Relaxed structures from a DFT study of interstitial H at the P core of the perfect 60° dislocation in InP (F-43m)

They can include metastable forms and reference structures, such as a clean host or a free molecule. Learned potentials proposed many of the starting structures, and made any amorphous part.

The defect in the dipole's cell (HIn288P288, charge +1), relaxed in r2SCAN:
577
Lattice="19.6787 -20.5315 -0.9592 23.5939 20.5315 0.4259 0 0 16.707" pbc="T T T"
P 25.764 -0.476 -0.3
P 23.937 -3.851 -0.016
In 19.041 -2.975 -0.013
In 26.349 -2.993 -0.019
P 21.715 -7.26 0.139
In 24.121 -6.412 0.116
P 16.686 -3.867 0.084
P 31.578 -3.572 0.109
P 21.52 -17.542 0.166
In 16.817 -16.705 0.23
In 23.974 -16.667 0.163
P 24.139 -14.098 0.204
In 26.58 -13.258 0.237
In 19.349 -13.249 0.233
P 19.383 -10.69 0.241
P 26.643 -10.672 0.206
In 21.781 -9.821 0.196
P 29.092 -7.191 0.166
In 16.896 -6.419 0.208
In 31.518 -6.227 0.211
P 16.962 -14.153 0.297
In 29.075 -9.802 0.25
P 14.542 -7.331 0.349
In 12.013 -3.3 0.26
In 14.622 -9.867 0.353
In 34.206 -2.897 0.401
P 12.24 -10.716 0.493
P 42.146 -0.482 0.538
In 9.808 -6.642 0.582
In 37.483 0.427 0.586
P 7.396 -7.349 0.704
P 9.728 -4.148 0.725
P 35.013 -0.424 0.674
P 38.007 2.948 0.737
In 5.328 -2.946 0.861
In 33.452 4.057 0.917
In 35.859 7.297 0.854
P 5.918 -0.436 0.98
In 1.323 0.457 1.044
P 33.442 6.563 0.97
In 8.386 0.358 1.093
P 31.094 3.173 1.05
In 31.01 10.667 1.063
P 9.171 2.872 1.155
In 28.659 7.341 1.153
P 28.614 9.864 1.174
P 11.762 6.253 1.327
P 26.31 6.415 1.294
P 14.203 9.821 1.286
P 21.483 9.806 1.337
In 16.642 10.668 1.338
In 23.881 10.684 1.288
P 23.944 13.239 1.314
P 16.721 13.251 1.328
In 26.336 14.142 1.254
P 26.521 16.692 1.333
In 11.738 3.613 1.424
In 26.449 3.872 1.358
P 19.114 6.385 1.409
In 14.182 7.208 1.373
In 21.52 7.246 1.378
In 19.169 14.086 1.353
P 19.396 16.647 1.41
In 21.854 17.534 1.398
P 16.857 2.959 1.526
P 24.109 2.953 1.489
In 19.271 3.824 1.521
P 29.322 -0.425 1.736
P 22.167 -0.466 1.789
In 17.243 0.415 1.789
In 24.532 0.425 1.752
P 14.842 -0.494 1.878
In 22.664 -2.994 2.045
In 31.429 0.851 2.012
P 20.277 -3.851 2.084
P 27.683 -3.806 2.102
In 30.124 -2.898 2.137
P 25.376 -7.248 2.215
In 20.488 -6.405 2.218
In 27.798 -6.383 2.236
In 15.483 -3.006 2.159
P 17.946 -17.591 2.307
In 20.36 -16.669 2.262
P 20.528 -14.11 2.314
In 22.942 -13.237 2.291
P 22.994 -10.671 2.284
In 18.192 -9.827 2.331
In 25.414 -9.822 2.286
P 18.108 -7.275 2.288
P 32.728 -7.164 2.323
In 15.813 -13.266 2.389
P 15.82 -10.729 2.413
P 30.275 -10.722 2.354
In 13.34 -6.497 2.444
P 13.181 -3.956 2.405
In 35.201 -6.392 2.455
P 35.389 -3.815 2.497
In 37.907 -3 2.543
In 11.045 -9.912 2.599
In 41.025 0.413 2.634
P 10.994 -7.4 2.665
P 38.571 -0.496 2.668
In 6.291 -6.427 2.811
In 8.777 -3.015 2.827
In 34.057 0.673 2.799
In 36.953 3.912 2.838
P 6.404 -3.894 2.91
P 9.701 -0.676 2.901
P 37.014 6.439 2.926
P 34.561 3.155 2.983
P 2.446 -0.438 3.128
In 4.92 0.449 3.148
In 32.26 7.366 3.075
P 32.216 9.879 3.137
P 5.482 2.983 3.206
In 29.919 4.038 3.153
P 29.87 6.547 3.227
In 7.995 3.786 3.256
P 8.102 6.374 3.289
In 27.448 10.726 3.275
P 27.488 13.265 3.324
In 10.556 7.193 3.392
In 25.118 7.279 3.387
P 17.858 9.805 3.43
P 25.071 9.828 3.369
In 13.002 10.746 3.358
In 20.28 10.661 3.427
P 20.359 13.225 3.437
In 22.777 14.103 3.412
In 25.419 17.582 3.44
P 13.133 2.791 3.535
P 27.648 3.005 3.452
P 15.448 6.361 3.473
P 22.739 6.394 3.468
In 17.873 7.231 3.488
P 23.002 16.659 3.479
P 20.524 2.967 3.625
In 15.545 3.775 3.585
In 22.905 3.842 3.565
In 20.939 0.428 3.847
In 28.083 0.497 3.786
P 25.766 -0.473 3.872
P 18.563 -0.449 3.882
In 13.671 0.26 4.061
P 16.703 -3.872 4.25
P 23.936 -3.849 4.154
In 19.054 -2.977 4.157
In 26.348 -2.991 4.154
P 21.52 -17.541 4.344
In 23.975 -16.661 4.331
P 21.714 -7.259 4.309
P 29.089 -7.191 4.342
In 24.119 -6.41 4.29
P 31.575 -3.572 4.285
In 16.816 -16.706 4.402
P 24.137 -14.094 4.38
In 26.582 -13.264 4.41
In 19.348 -13.249 4.405
P 19.382 -10.691 4.413
P 26.643 -10.676 4.382
In 21.78 -9.821 4.369
In 29.074 -9.803 4.425
In 16.905 -6.422 4.376
In 31.516 -6.227 4.387
P 16.961 -14.155 4.464
In 14.633 -9.899 4.505
P 14.566 -7.372 4.484
In 12.098 -3.251 4.607
In 34.202 -2.896 4.578
P 12.241 -10.719 4.669
P 42.145 -0.48 4.716
In 9.798 -6.597 4.769
In 37.476 0.427 4.761
P 7.396 -7.34 4.886
P 9.758 -4.102 4.88
P 35.002 -0.421 4.85
P 38.006 2.947 4.912
In 5.36 -2.926 5.006
In 8.769 0.29 5.038
In 35.857 7.294 5.03
P 11.612 -0.815 5.11
In 33.451 4.055 5.093
P 33.441 6.561 5.147
P 6.134 -0.47 5.178
In 1.321 0.457 5.222
P 31.094 3.171 5.229
In 31.013 10.676 5.24
P 9.24 2.857 5.335
In 28.661 7.346 5.328
P 28.616 9.869 5.351
In 26.348 14.147 5.426
In 11.78 3.624 5.547
In 26.452 3.875 5.535
P 11.779 6.261 5.495
P 26.313 6.418 5.471
In 14.191 7.218 5.54
P 14.208 9.828 5.461
P 21.489 9.815 5.514
In 16.646 10.672 5.513
In 23.888 10.691 5.464
P 23.954 13.245 5.491
P 16.724 13.254 5.504
In 19.171 14.088 5.529
P 26.55 16.694 5.506
P 19.124 6.403 5.585
In 21.53 7.258 5.553
P 19.397 16.649 5.586
In 21.855 17.536 5.574
P 16.881 2.964 5.698
P 24.112 2.957 5.666
In 19.284 3.845 5.693
P 29.32 -0.424 5.913
In 24.54 0.427 5.929
P 22.176 -0.46 5.971
In 17.424 0.442 5.994
P 15.111 -0.501 6.098
In 22.674 -2.989 6.22
In 31.424 0.854 6.204
P 20.291 -3.852 6.256
P 27.68 -3.805 6.277
In 30.122 -2.897 6.314
In 20.357 -16.665 6.435
P 25.373 -7.246 6.39
In 20.493 -6.406 6.391
In 27.795 -6.382 6.412
In 15.542 -3.029 6.362
P 17.943 -17.587 6.484
P 20.523 -14.106 6.49
In 22.938 -13.234 6.466
P 22.99 -10.668 6.46
P 30.275 -10.726 6.528
In 18.193 -9.832 6.504
In 25.411 -9.82 6.459
P 18.114 -7.28 6.459
P 32.727 -7.165 6.499
In 15.816 -13.277 6.561
P 15.825 -10.744 6.579
In 13.406 -6.637 6.618
In 35.201 -6.393 6.63
P 13.32 -4.145 6.611
P 35.389 -3.815 6.672
In 37.906 -2.999 6.719
In 11.04 -9.916 6.774
P 11.008 -7.404 6.829
P 38.569 -0.495 6.842
In 41.022 0.417 6.809
In 6.278 -6.45 6.994
In 8.747 -3.172 7.015
In 34.056 0.674 6.981
In 36.954 3.91 7.013
P 6.353 -3.914 7.091
P 37.014 6.436 7.101
In 4.963 0.448 7.242
P 34.561 3.155 7.158
P 11.651 -0.936 7.327
P 9.458 -0.696 7.349
P 2.479 -0.437 7.289
In 29.918 4.041 7.329
In 32.259 7.363 7.251
P 32.214 9.875 7.313
P 5.486 2.983 7.371
In 7.998 3.762 7.404
P 29.868 6.549 7.404
P 8.106 6.357 7.457
P 25.069 9.827 7.546
In 13.002 10.744 7.533
In 27.446 10.719 7.454
P 27.477 13.256 7.506
P 27.648 3.005 7.629
P 15.461 6.387 7.646
P 22.74 6.399 7.645
In 10.557 7.189 7.555
In 25.12 7.28 7.565
P 17.864 9.817 7.608
In 20.286 10.668 7.603
P 20.364 13.231 7.613
In 22.781 14.108 7.586
In 25.43 17.586 7.599
P 13.155 2.892 7.714
In 22.908 3.847 7.743
In 17.886 7.246 7.665
P 23.01 16.663 7.651
P 20.53 2.97 7.801
In 15.593 3.812 7.757
In 28.082 0.497 7.964
P 18.636 -0.453 8.106
P 25.764 -0.472 8.055
In 13.742 0.404 8.078
In 20.991 0.439 8.056
P 23.937 -3.847 8.334
In 19.1 -2.983 8.346
In 26.35 -2.99 8.333
P 16.762 -3.895 8.442
P 21.521 -17.539 8.516
In 23.976 -16.663 8.497
In 21.777 -9.817 8.546
P 21.712 -7.256 8.489
P 29.088 -7.191 8.517
In 24.118 -6.409 8.467
P 31.574 -3.571 8.461
In 16.814 -16.702 8.58
P 16.958 -14.151 8.646
P 24.136 -14.095 8.551
In 26.581 -13.264 8.572
In 19.345 -13.245 8.583
P 19.379 -10.687 8.593
P 26.641 -10.676 8.553
In 29.073 -9.802 8.598
In 16.929 -6.441 8.561
In 31.515 -6.227 8.563
In 14.653 -9.957 8.696
P 14.613 -7.444 8.679
In 12.098 -3.186 8.651
P 12.244 -10.73 8.84
In 34.203 -2.898 8.754
In 9.843 -6.594 8.943
P 42.154 -0.477 8.887
In 37.476 0.427 8.936
P 35.007 -0.424 9.026
P 7.427 -7.324 9.061
P 9.799 -4.087 9.087
P 38.005 2.947 9.089
In 5.34 -2.937 9.192
In 35.855 7.285 9.205
In 33.449 4.051 9.27
P 33.439 6.556 9.323
P 6.043 -0.443 9.366
In 1.337 0.458 9.378
P 31.092 3.169 9.404
In 31.023 10.686 9.417
In 8.542 0.385 9.462
P 9.212 2.892 9.531
In 28.666 7.35 9.507
P 28.625 9.875 9.529
P 26.316 6.422 9.649
P 14.207 9.828 9.638
In 23.885 10.688 9.641
In 26.339 14.147 9.604
In 11.776 3.645 9.747
In 26.454 3.878 9.712
P 11.77 6.272 9.672
In 14.192 7.217 9.717
In 21.525 7.252 9.731
P 21.486 9.811 9.691
In 16.645 10.673 9.69
P 23.948 13.244 9.668
P 16.723 13.255 9.681
In 19.171 14.089 9.704
P 26.53 16.699 9.683
In 21.858 17.538 9.745
P 24.114 2.958 9.844
P 19.12 6.392 9.762
P 19.399 16.65 9.761
P 16.871 2.956 9.877
In 19.28 3.831 9.87
P 29.318 -0.425 10.092
In 17.325 0.415 10.123
In 24.555 0.431 10.122
P 14.967 -0.512 10.189
P 22.196 -0.462 10.176
In 22.686 -2.992 10.411
In 31.427 0.848 10.369
P 20.304 -3.854 10.458
P 27.68 -3.806 10.456
In 15.536 -3.035 10.496
In 30.122 -2.898 10.491
In 20.356 -16.663 10.608
In 22.937 -13.231 10.638
P 22.989 -10.666 10.636
In 25.41 -9.819 10.632
P 25.373 -7.245 10.566
In 20.5 -6.408 10.58
In 27.795 -6.383 10.589
P 17.942 -17.585 10.661
P 20.523 -14.104 10.666
P 30.274 -10.716 10.705
In 18.196 -9.833 10.692
P 18.121 -7.282 10.656
P 32.728 -7.163 10.675
P 13.307 -4.14 10.672
In 15.819 -13.284 10.754
P 15.831 -10.753 10.788
In 13.414 -6.64 10.757
In 35.201 -6.391 10.807
P 35.388 -3.814 10.849
In 11.045 -9.929 10.945
In 37.906 -2.999 10.894
P 11.022 -7.418 11.006
P 38.565 -0.494 11.017
In 41.017 0.419 10.976
In 6.274 -6.467 11.164
In 8.702 -3.184 11.192
In 34.055 0.67 11.154
In 36.953 3.907 11.191
P 6.323 -3.928 11.271
P 11.621 -1.114 11.301
P 34.561 3.152 11.336
P 37.015 6.433 11.278
In 32.258 7.36 11.427
P 9.487 -0.752 11.525
P 2.45 -0.433 11.472
In 4.912 0.472 11.455
In 29.919 4.036 11.507
P 32.216 9.873 11.489
P 5.477 2.999 11.552
In 7.98 3.812 11.598
P 8.098 6.39 11.636
P 29.869 6.544 11.581
In 27.441 10.714 11.629
In 10.556 7.203 11.735
In 25.115 7.274 11.741
P 25.065 9.822 11.723
In 13.003 10.748 11.709
P 27.471 13.251 11.68
P 27.647 3.004 11.807
P 15.449 6.365 11.822
P 22.736 6.391 11.822
In 17.876 7.233 11.84
P 17.859 9.806 11.784
In 20.281 10.661 11.78
P 20.358 13.225 11.79
In 22.774 14.104 11.763
P 22.999 16.661 11.828
In 25.415 17.586 11.782
P 13.122 2.86 11.892
In 15.566 3.783 11.935
In 22.902 3.839 11.919
P 20.52 2.964 11.979
In 28.088 0.498 12.148
P 25.772 -0.474 12.243
In 13.549 0.322 12.177
In 20.933 0.428 12.221
P 18.556 -0.454 12.255
P 23.943 -3.851 12.522
In 19.065 -2.978 12.522
In 26.354 -2.992 12.516
In 24.122 -6.413 12.649
P 16.714 -3.869 12.621
P 31.576 -3.572 12.638
P 21.514 -17.537 12.69
In 23.964 -16.645 12.678
P 24.133 -14.082 12.728
P 26.64 -10.663 12.731
In 21.781 -9.822 12.729
P 21.716 -7.26 12.676
P 29.09 -7.189 12.695
In 16.913 -6.421 12.739
In 31.517 -6.227 12.741
In 12.07 -3.24 12.699
In 16.817 -16.705 12.763
P 16.961 -14.153 12.837
In 19.348 -13.249 12.765
In 26.574 -13.246 12.757
P 19.382 -10.69 12.778
In 29.074 -9.8 12.779
In 14.641 -9.916 12.881
P 14.584 -7.392 12.867
In 34.203 -2.897 12.932
P 12.245 -10.728 13.018
In 9.829 -6.624 13.112
P 42.129 -0.479 13.059
In 37.477 0.428 13.116
P 7.413 -7.339 13.234
P 9.785 -4.121 13.239
P 35.003 -0.421 13.205
P 38.006 2.947 13.267
In 5.328 -2.935 13.376
In 33.451 4.053 13.446
In 35.859 7.287 13.382
P 6.045 -0.44 13.54
P 33.442 6.558 13.499
In 8.549 0.424 13.573
In 1.295 0.465 13.552
P 31.095 3.167 13.582
In 31.016 10.673 13.593
P 9.206 2.918 13.706
In 28.661 7.343 13.683
P 28.618 9.868 13.704
P 26.311 6.415 13.826
P 14.206 9.828 13.814
In 23.881 10.685 13.817
P 23.944 13.241 13.843
In 26.337 14.144 13.78
In 11.771 3.66 13.92
In 26.449 3.871 13.89
P 11.768 6.281 13.851
P 19.114 6.387 13.939
In 14.193 7.219 13.892
In 21.52 7.247 13.907
P 21.483 9.806 13.867
In 16.645 10.671 13.866
P 16.722 13.252 13.857
In 19.169 14.087 13.882
P 19.393 16.648 13.938
P 26.522 16.697 13.86
In 21.85 17.535 13.924
P 24.107 2.953 14.02
In 19.27 3.826 14.047
P 16.855 2.958 14.057
P 14.879 -0.498 14.335
P 22.16 -0.465 14.341
P 29.327 -0.425 14.271
In 17.266 0.413 14.293
In 24.528 0.424 14.292
P 20.28 -3.85 14.629
P 27.686 -3.806 14.636
In 22.667 -2.993 14.584
H 11.856 -1.256 14.644
In 31.43 0.854 14.565
P 25.378 -7.247 14.747
In 15.487 -3.011 14.687
In 30.127 -2.899 14.67
P 17.946 -17.591 14.841
In 20.359 -16.668 14.791
P 20.528 -14.109 14.846
In 22.941 -13.237 14.825
P 22.994 -10.671 14.817
In 25.413 -9.82 14.817
P 18.107 -7.272 14.831
In 20.489 -6.405 14.757
In 27.799 -6.383 14.768
P 13.216 -4.042 14.846
In 15.813 -13.261 14.933
P 30.275 -10.721 14.884
In 18.191 -9.826 14.868
P 32.728 -7.165 14.852
In 13.377 -6.561 14.941
P 15.817 -10.723 14.972
In 35.201 -6.394 14.985
P 35.39 -3.816 15.026
In 11.045 -9.928 15.121
In 37.907 -3 15.074
P 11.011 -7.417 15.183
P 38.57 -0.496 15.196
In 41.023 0.414 15.164
In 6.265 -6.472 15.338
In 34.063 0.676 15.338
P 6.313 -3.935 15.446
In 8.704 -3.233 15.354
In 36.956 3.913 15.37
P 34.563 3.158 15.513
P 37.015 6.44 15.458
P 2.412 -0.433 15.631
In 4.857 0.488 15.601
In 32.259 7.36 15.604
P 9.338 -0.746 15.682
P 5.466 3.003 15.721
In 29.918 4.039 15.681
P 32.215 9.873 15.666
In 7.969 3.816 15.79
P 8.094 6.395 15.811
P 29.868 6.546 15.757
In 27.437 10.709 15.805
In 10.553 7.195 15.925
In 25.111 7.27 15.917
P 25.06 9.818 15.899
In 13.002 10.744 15.889
P 27.463 13.246 15.856
In 22.774 14.103 15.941
P 11.5 -0.94 15.978
P 27.648 3.003 15.983
P 15.452 6.388 16.003
P 22.731 6.386 15.998
In 17.882 7.24 16.019
P 17.86 9.811 15.961
In 20.282 10.662 15.957
P 20.358 13.226 15.967
P 22.995 16.659 16.005
In 25.41 17.582 15.962
P 13.128 2.912 16.079
In 15.579 3.817 16.119
In 22.896 3.833 16.096
P 20.513 2.961 16.155
In 28.081 0.495 16.318
P 18.51 -0.452 16.43
In 13.702 0.438 16.416
In 20.9 0.422 16.392
